DFT results

The reaction [C5H7O2]* + HfCpCl3 → Cl* + [C5H7O2]Hf(C5H5)Cl2* (HfCpCl3 = trichloro(cyclopentadienyl)hafnium) at a full inhibitor layer of acetylacetone (enol) (bound by Hacac + OH* → C5H7O2* + H2O; 3.3 per nm²), less one molecule per cell, on a-HfO$_2$ with a surface OH coverage of 6.7 per nm² (supercell area of 1.19 nm²) was studied in rev-vdW-DF2//r²SCAN+rVV10 (remark: not checked against measurements; a higher saddle may lie on the way; an unconfirmed saddle; one patch of a glass that a learned potential made), where its E$_{TS}$ − E(separated reactants) equals 0.65 eV and its activation energy from the adsorbed state equals 1.09 eV.